DFT results

Hf2Al (I4/mcm), geometry optimized at the r²SCAN level by r²SCAN+SOC + Boltzmann transport with a constant relaxation time (remark: the same calculation in r2SCAN missed its lab check on Hall coefficients for a constant mean free path; so anisotropic that a polycrystal's value can lie far from the mean) => ordinary weak-field Hall coefficient at 295 K (negative if electron-like) (field along a) 1.75 ×10⁻¹⁰ m³/C, ordinary weak-field Hall coefficient at 295 K (negative if electron-like) (field along c) 6.36 ×10⁻¹⁰ m³/C, ordinary weak-field Hall coefficient at 295 K (negative if electron-like) (averaged over directions) 3.29 ×10⁻¹⁰ m³/C
SrHgSn (P63mc), geometry optimized at the r²SCAN level by r²SCAN + Boltzmann transport with a constant relaxation time (remark: this method missed its lab check on Hall coefficients for a constant mean free path; its Fermi surface is small, so slight doping could change this greatly) => ordinary weak-field Hall coefficient at 295 K (negative if electron-like) (field along a) -17.9 ×10⁻¹⁰ m³/C, ordinary weak-field Hall coefficient at 295 K (negative if electron-like) (field along c) -228 ×10⁻¹⁰ m³/C, ordinary weak-field Hall coefficient at 295 K (negative if electron-like) (averaged over directions) -87.8 ×10⁻¹⁰ m³/C
YTe3 (yttrium tritelluride) (Cmcm), geometry optimized at the r²SCAN level, axis convention a < c < b by r²SCAN+SOC + Boltzmann transport with a constant mean free path (remark: the same calculation in r2SCAN missed its lab check; without dispersion, so weakly bound layers or chains may lie too far apart; so anisotropic that a polycrystal's value can lie far from the mean; numerically unsure, as it hardly conducts in one direction) => ordinary weak-field Hall coefficient at 295 K (negative if electron-like) (field along a) -4.03 ×10⁻¹⁰ m³/C, ordinary weak-field Hall coefficient at 295 K (negative if electron-like) (field along b) 0.027 ×10⁻¹⁰ m³/C, ordinary weak-field Hall coefficient at 295 K (negative if electron-like) (field along c) -12.9 ×10⁻¹⁰ m³/C, ordinary weak-field Hall coefficient at 295 K (negative if electron-like) (averaged over directions) -5.63 ×10⁻¹⁰ m³/C
LiRhIn2 (Fm-3m), geometry optimized at the r²SCAN level by r²SCAN+SOC + Boltzmann transport with a constant relaxation time (remark: the same calculation in r2SCAN missed its lab check on Hall coefficients for a constant mean free path) => ordinary weak-field Hall coefficient at 295 K (negative if electron-like) 1.17 ×10⁻¹⁰ m³/C
SrZnSb2 (Pnma), r2SCAN-relaxed structure, b < c < a by r²SCAN + Boltzmann transport with a constant mean free path (remark: this method missed its lab check; without dispersion, so weakly bound layers or chains may lie too far apart; its Fermi surface is small, so slight doping could change this greatly) => ordinary weak-field Hall coefficient at 295 K (negative if electron-like) (field along a) 512 ×10⁻¹⁰ m³/C, ordinary weak-field Hall coefficient at 295 K (negative if electron-like) (field along b) 251 ×10⁻¹⁰ m³/C, ordinary weak-field Hall coefficient at 295 K (negative if electron-like) (field along c) 121 ×10⁻¹⁰ m³/C, ordinary weak-field Hall coefficient at 295 K (negative if electron-like) (averaged over directions) 295 ×10⁻¹⁰ m³/C
LuRh4B4 (P42/nmc), r2SCAN structure by PBEsol + Boltzmann transport with a constant relaxation time (remark: the same calculation in r2SCAN missed its lab check on Hall coefficients for a constant mean free path) => ordinary weak-field Hall coefficient at 295 K (negative if electron-like) (field along a) -0.456 ×10⁻¹⁰ m³/C, ordinary weak-field Hall coefficient at 295 K (negative if electron-like) (field along c) -2.12 ×10⁻¹⁰ m³/C, ordinary weak-field Hall coefficient at 295 K (negative if electron-like) (averaged over directions) -1.01 ×10⁻¹⁰ m³/C
LaIr3 (R-3m), r2SCAN structure by PBEsol + Boltzmann transport with a constant mean free path (remark: the same calculation in r2SCAN missed its lab check) => ordinary weak-field Hall coefficient at 295 K (negative if electron-like) (field along a) 1.42 ×10⁻¹⁰ m³/C, ordinary weak-field Hall coefficient at 295 K (negative if electron-like) (field along c) 1.89 ×10⁻¹⁰ m³/C, ordinary weak-field Hall coefficient at 295 K (negative if electron-like) (averaged over directions) 1.58 ×10⁻¹⁰ m³/C
TiCr2 (Fd-3m), geometry optimized at the r²SCAN level by r²SCAN + Boltzmann transport with a constant mean free path (remark: this method missed its lab check; the mean Hall coefficient's sign depends on the scattering that is assumed) => ordinary weak-field Hall coefficient at 295 K (negative if electron-like) -1.51 ×10⁻¹⁰ m³/C
TaNi2Te3 (P21/m), r2SCAN-optimized geometry with lattice parameters b < a < c by r²SCAN + Boltzmann transport with a constant mean free path (remark: this method missed its lab check; without dispersion, so weakly bound layers or chains may lie too far apart; the mean Hall coefficient's sign depends on the scattering that is assumed; so anisotropic that a polycrystal's value can lie far from the mean; numerically unsure, as it hardly conducts in one direction) => ordinary weak-field Hall coefficient at 295 K (negative if electron-like) (averaged over directions) 11.7 ×10⁻¹⁰ m³/C
ZrRu3C (Pm-3m), geometry optimized at the r²SCAN level by r²SCAN + Boltzmann transport with a constant mean free path (remark: this method missed its lab check; the mean Hall coefficient's sign depends on the scattering that is assumed; the bands' parts of the mean Hall coefficient nearly cancel, so unequal scattering could change even its sign) => ordinary weak-field Hall coefficient at 295 K (negative if electron-like) -0.242 ×10⁻¹⁰ m³/C
LaPt2Ge2 (P4/nmm), geometry optimized at the r²SCAN level by PBEsol + Boltzmann transport with a constant relaxation time (remark: the same calculation in r2SCAN missed its lab check on Hall coefficients for a constant mean free path; so anisotropic that a polycrystal's value can lie far from the mean) => ordinary weak-field Hall coefficient at 295 K (negative if electron-like) (field along a) 3.31 ×10⁻¹⁰ m³/C, ordinary weak-field Hall coefficient at 295 K (negative if electron-like) (field along c) -0.903 ×10⁻¹⁰ m³/C, ordinary weak-field Hall coefficient at 295 K (negative if electron-like) (averaged over directions) 1.91 ×10⁻¹⁰ m³/C
PdGa5 (I4/mcm), r2SCAN structure by r²SCAN+SOC + Boltzmann transport with a constant relaxation time (remark: the same calculation in r2SCAN missed its lab check on Hall coefficients for a constant mean free path; so anisotropic that a polycrystal's value can lie far from the mean) => ordinary weak-field Hall coefficient at 295 K (negative if electron-like) (field along a) 4.66 ×10⁻¹⁰ m³/C, ordinary weak-field Hall coefficient at 295 K (negative if electron-like) (field along c) 5.37 ×10⁻¹⁰ m³/C, ordinary weak-field Hall coefficient at 295 K (negative if electron-like) (averaged over directions) 4.89 ×10⁻¹⁰ m³/C
CuS2 (copper disulfide) (Pa-3), geometry optimized at the r²SCAN level by r²SCAN + Boltzmann transport with a constant relaxation time (remark: this method missed its lab check on Hall coefficients for a constant mean free path) => ordinary weak-field Hall coefficient at 295 K (negative if electron-like) 2.81 ×10⁻¹⁰ m³/C
L12 Mg3In (Pm-3m), geometry optimized at the r²SCAN level by HSE06 + Boltzmann transport with a constant relaxation time (remark: the same calculation in r2SCAN missed its lab check on Hall coefficients for a constant mean free path; the mean Hall coefficient's sign depends on the scattering that is assumed) => ordinary weak-field Hall coefficient at 295 K (negative if electron-like) 0.185 ×10⁻¹⁰ m³/C
BaZn2 (C2/c), r2SCAN structure, axes c < b < a by HSE06 + Boltzmann transport with a constant relaxation time (remark: the same calculation in r2SCAN missed its lab check on Hall coefficients for a constant mean free path; in the main functional it relaxed into a higher symmetry; the mean Hall coefficient's sign depends on the scattering that is assumed) => ordinary weak-field Hall coefficient at 295 K (negative if electron-like) (averaged over directions) -0.272 ×10⁻¹⁰ m³/C
Zr5Te4 (I4/m), r2SCAN structure by PBEsol + Boltzmann transport with a constant relaxation time (remark: the same calculation in r2SCAN missed its lab check on Hall coefficients for a constant mean free path; a component's sign depends on the scattering that is assumed) => ordinary weak-field Hall coefficient at 295 K (negative if electron-like) (field along a) 2.63 ×10⁻¹⁰ m³/C, ordinary weak-field Hall coefficient at 295 K (negative if electron-like) (field along c) 8.93 ×10⁻¹⁰ m³/C, ordinary weak-field Hall coefficient at 295 K (negative if electron-like) (averaged over directions) 4.73 ×10⁻¹⁰ m³/C
LuAuAl (P-62m), geometry optimized at the r²SCAN level by HSE06 + Boltzmann transport with a constant relaxation time (remark: the same calculation in r2SCAN missed its lab check on Hall coefficients for a constant mean free path; so anisotropic that a polycrystal's value can lie far from the mean) => ordinary weak-field Hall coefficient at 295 K (negative if electron-like) (field along a) 3.70 ×10⁻¹⁰ m³/C, ordinary weak-field Hall coefficient at 295 K (negative if electron-like) (field along c) 11.9 ×10⁻¹⁰ m³/C, ordinary weak-field Hall coefficient at 295 K (negative if electron-like) (averaged over directions) 6.45 ×10⁻¹⁰ m³/C
C40 tantalum disilicide, geometry optimized at the r²SCAN level by r²SCAN + Boltzmann transport with a constant mean free path (remark: this method missed its lab check; the mean Hall coefficient's sign depends on the scattering that is assumed) => ordinary weak-field Hall coefficient at 295 K (negative if electron-like) (field along a) 1.21 ×10⁻¹⁰ m³/C, ordinary weak-field Hall coefficient at 295 K (negative if electron-like) (field along c) 5.07 ×10⁻¹⁰ m³/C, ordinary weak-field Hall coefficient at 295 K (negative if electron-like) (averaged over directions) 2.50 ×10⁻¹⁰ m³/C
YNiAl2 (Cmcm), geometry optimized at the r²SCAN level, axis convention a < c < b by PBEsol + Boltzmann transport with a constant mean free path (remark: the same calculation in r2SCAN missed its lab check; a component's sign depends on the scattering that is assumed; so anisotropic that a polycrystal's value can lie far from the mean) => ordinary weak-field Hall coefficient at 295 K (negative if electron-like) (field along a) -0.825 ×10⁻¹⁰ m³/C, ordinary weak-field Hall coefficient at 295 K (negative if electron-like) (field along b) 4.72 ×10⁻¹⁰ m³/C, ordinary weak-field Hall coefficient at 295 K (negative if electron-like) (field along c) 3.10 ×10⁻¹⁰ m³/C, ordinary weak-field Hall coefficient at 295 K (negative if electron-like) (averaged over directions) 2.33 ×10⁻¹⁰ m³/C
HfCoP (Pnma), r2SCAN-optimized geometry with lattice parameters b < a < c by LAK + Boltzmann transport with a constant relaxation time (remark: the same calculation in r2SCAN missed its lab check on Hall coefficients for a constant mean free path; its Fermi surface is small, so slight doping could change this greatly) => ordinary weak-field Hall coefficient at 295 K (negative if electron-like) (field along a) -256 ×10⁻¹⁰ m³/C, ordinary weak-field Hall coefficient at 295 K (negative if electron-like) (field along b) 15.5 ×10⁻¹⁰ m³/C, ordinary weak-field Hall coefficient at 295 K (negative if electron-like) (field along c) 117 ×10⁻¹⁰ m³/C, ordinary weak-field Hall coefficient at 295 K (negative if electron-like) (averaged over directions) -41.1 ×10⁻¹⁰ m³/C
Heusler Pd2HfAl, geometry optimized at the r²SCAN level by LAK + Boltzmann transport with a constant mean free path (remark: the same calculation in r2SCAN missed its lab check; the lattice has imaginary phonons at 295 K in one or more functionals) => ordinary weak-field Hall coefficient at 295 K (negative if electron-like) 0.130 ×10⁻¹⁰ m³/C
Chevrel phase LiMo6Se8 (R-3), r2SCAN structure by r²SCAN+SOC + Boltzmann transport with a constant mean free path (remark: the same calculation in r2SCAN missed its lab check; the mean Hall coefficient's sign depends on the scattering that is assumed) => ordinary weak-field Hall coefficient at 295 K (negative if electron-like) (field along a) 3.46 ×10⁻¹⁰ m³/C, ordinary weak-field Hall coefficient at 295 K (negative if electron-like) (field along c) -2.38 ×10⁻¹⁰ m³/C, ordinary weak-field Hall coefficient at 295 K (negative if electron-like) (averaged over directions) 1.52 ×10⁻¹⁰ m³/C
niobium tin carbide MAX phase, geometry optimized at the r²SCAN level by LAK + Boltzmann transport with a constant mean free path (remark: the same calculation in r2SCAN missed its lab check; a component's sign depends on the scattering that is assumed) => ordinary weak-field Hall coefficient at 295 K (negative if electron-like) (field along a) -3.80 ×10⁻¹⁰ m³/C, ordinary weak-field Hall coefficient at 295 K (negative if electron-like) (field along c) 0.863 ×10⁻¹⁰ m³/C, ordinary weak-field Hall coefficient at 295 K (negative if electron-like) (averaged over directions) -2.25 ×10⁻¹⁰ m³/C
HfRhGe (Pnma), r2SCAN-optimized geometry with lattice parameters b < a < c by r²SCAN + Boltzmann transport with a constant relaxation time (remark: this method missed its lab check on Hall coefficients for a constant mean free path) => ordinary weak-field Hall coefficient at 295 K (negative if electron-like) (field along a) -0.101 ×10⁻¹⁰ m³/C, ordinary weak-field Hall coefficient at 295 K (negative if electron-like) (field along b) 2.36 ×10⁻¹⁰ m³/C, ordinary weak-field Hall coefficient at 295 K (negative if electron-like) (field along c) 1.97 ×10⁻¹⁰ m³/C, ordinary weak-field Hall coefficient at 295 K (negative if electron-like) (averaged over directions) 1.41 ×10⁻¹⁰ m³/C
Ta5B6 (Cmmm), geometry optimized at the r²SCAN level, axis convention a < c < b by HSE06 + Boltzmann transport with a constant mean free path (remark: the same calculation in r2SCAN missed its lab check) => ordinary weak-field Hall coefficient at 295 K (negative if electron-like) (field along a) -5.32 ×10⁻¹⁰ m³/C, ordinary weak-field Hall coefficient at 295 K (negative if electron-like) (field along b) -2.69 ×10⁻¹⁰ m³/C, ordinary weak-field Hall coefficient at 295 K (negative if electron-like) (field along c) -0.494 ×10⁻¹⁰ m³/C, ordinary weak-field Hall coefficient at 295 K (negative if electron-like) (averaged over directions) -2.83 ×10⁻¹⁰ m³/C
BaIr2In9 (P6/mmm), geometry optimized at the r²SCAN level by r²SCAN+SOC + Boltzmann transport with a constant mean free path (remark: the same calculation in r2SCAN missed its lab check) => ordinary weak-field Hall coefficient at 295 K (negative if electron-like) (field along a) 17.0 ×10⁻¹⁰ m³/C, ordinary weak-field Hall coefficient at 295 K (negative if electron-like) (field along c) 1.76 ×10⁻¹⁰ m³/C, ordinary weak-field Hall coefficient at 295 K (negative if electron-like) (averaged over directions) 11.9 ×10⁻¹⁰ m³/C
Re2C (P63/mmc), geometry optimized at the r²SCAN level by HSE06 + Boltzmann transport with a constant relaxation time (remark: the same calculation in r2SCAN missed its lab check on Hall coefficients for a constant mean free path; so anisotropic that a polycrystal's value can lie far from the mean) => ordinary weak-field Hall coefficient at 295 K (negative if electron-like) (field along a) 0.908 ×10⁻¹⁰ m³/C, ordinary weak-field Hall coefficient at 295 K (negative if electron-like) (field along c) -2.18 ×10⁻¹⁰ m³/C, ordinary weak-field Hall coefficient at 295 K (negative if electron-like) (averaged over directions) -0.121 ×10⁻¹⁰ m³/C
hcp zinc (P63/mmc) by r²SCAN + Boltzmann transport with electron-phonon scattering (remark: this method missed its lab check on Hall coefficients for a constant mean free path) => ordinary weak-field Hall coefficient at 295 K (negative if electron-like) (field along a) 0.063 ×10⁻¹⁰ m³/C, ordinary weak-field Hall coefficient at 295 K (negative if electron-like) (field along c) 2.90 ×10⁻¹⁰ m³/C, ordinary weak-field Hall coefficient at 295 K (negative if electron-like) (averaged over directions) 1.01 ×10⁻¹⁰ m³/C, phonon-limited Hall mobility at 295 K (from the means over directions) 14 cm²/(V s)
C15 YNi2, geometry optimized at the r²SCAN level by PBEsol + Boltzmann transport with a constant mean free path (remark: the same calculation in r2SCAN missed its lab check; the mean Hall coefficient's sign depends on the scattering that is assumed) => ordinary weak-field Hall coefficient at 295 K (negative if electron-like) -1.75 ×10⁻¹⁰ m³/C
LiAg2Ge (Fm-3m), geometry optimized at the r²SCAN level by r²SCAN + Boltzmann transport with a constant relaxation time (remark: this method missed its lab check on Hall coefficients for a constant mean free path) => ordinary weak-field Hall coefficient at 295 K (negative if electron-like) 1.92 ×10⁻¹⁰ m³/C
β-strontium disilicide, geometry optimized at the r²SCAN level by LAK + Boltzmann transport with a constant relaxation time (remark: the same calculation in r2SCAN missed its lab check on Hall coefficients for a constant mean free path; a component's sign depends on the scattering that is assumed) => ordinary weak-field Hall coefficient at 295 K (negative if electron-like) (field along a) 4.28 ×10⁻¹⁰ m³/C, ordinary weak-field Hall coefficient at 295 K (negative if electron-like) (field along c) 0.325 ×10⁻¹⁰ m³/C, ordinary weak-field Hall coefficient at 295 K (negative if electron-like) (averaged over directions) 2.96 ×10⁻¹⁰ m³/C
L12 ScPt3 (Pm-3m), geometry optimized at the r²SCAN level by r²SCAN + Boltzmann transport with a constant mean free path (remark: this method missed its lab check) => ordinary weak-field Hall coefficient at 295 K (negative if electron-like) 2.90 ×10⁻¹⁰ m³/C